Hg4SSeTe2 (P-42m, tetragonal) | r2SCAN | crystallographic density D_x: 7.695 g/cm3 | mean nearest-neighbour distance: 2.676 Å | cell length a: 6.327 Å | lattice constant c: 6.300 Å | mean Hg–neighbor distance (4 nearest neighbors): 2.738 Å
AgY2ScC (P4/mmm, tetragonal) | r2SCAN | crystallographic density D_x: 5.251 g/cm3 | mean nearest-neighbour distance: 2.538 Å | cell length a: 4.951 Å | lattice constant c: 4.421 Å | mean Ag-site bond distance (CN = 12): 3.379 Å
In3AlSbAs3 (Amm2, orthorhombic) | r2SCAN | crystallographic density D_x: 5.208 g/cm3 | mean nearest-neighbour distance: 2.577 Å | cell length a: 4.337 Å | lattice constant b: 8.632 Å | lattice constant c: 12.23 Å | mean Al-site bond distance (CN = 4): 2.567 Å
BSF (R3m, rhombohedral) | r2SCAN+D3(BJ) | crystallographic density D_x: 2.535 g/cm3 | mean nearest-neighbour distance: 1.553 Å | cell length a: 3.066 Å | mean S-site bond distance (CN = 3): 1.956 Å